rhombohedral Ca3EuN2H2 (R-3m) | DFT-r2SCAN (remark: the magnetic order is undecided) | net magnetization 0.87 μB/atom
K3P (P63/mmc) | r2SCAN+rVV10 | cell volume per atom 34.2 Å³/atom
Pb2BiO2I3 (P4mm) | DFT-r2SCAN | r2SCAN electronic dielectric constant 7.40
monoclinic NbSiCl8 (C2/m) | DD-r2SCANH with spin-orbit coupling | calculated energy gap 3.53 eV
orthorhombic ZnVSiO4 (Imma) | DFT-r2SCAN | net magnetization 0.00 μB/atom
LaNdGeS (I-4m2) | r2SCAN+rVV10 | formation energy from the elements -1.74 eV/atom
tetragonal CsLa2I4Cl (I4/mcm) | HSE06+D3 | formation energy from the elements -1.79 eV/atom
monoclinic Ba2Mn3O8 (C2/m) | DFT-r2SCAN | volumetric mass density 5.37 g/cm3 | energy relative to the most stable decomposition products 78 meV atom⁻¹ | E_coh per atom 5.21 eV/atom